Computed values

The reaction Ga(hfac)3* → Ga(hfac)3(g) at the added Ga atom (originally bonded to 6 F) on GaF3(01-12) surface with one added formula unit of GaF3 (cell area 2.01 nm²) was studied in RPBE//r2SCAN+rVV10 (remark: not checked against measurements; a state may be metastable), where its desorption energy of the etch product equals -1.75 eV.